According to HSE06 ΔSCF on r²SCAN geometries, a random atom in amorphous multicomponent oxide with In, Ga and Zn cations in a mole ratio of 4:2:3 (defect-free) (remark: not checked against measurements; a learned potential made the glass) has a shift in Zn 2p core-electron binding energy (ΔCEBE) from the Zn average of the film without defects, minimum of 12 sites of -0.35 eV, a Zn 2p BE shift vs. the defect-free film's Zn mean (highest of 12 sites) of 0.83 eV and a Zn 2p XPS BE shift variability between sites (1 SD, n = 12) of 0.38 eV.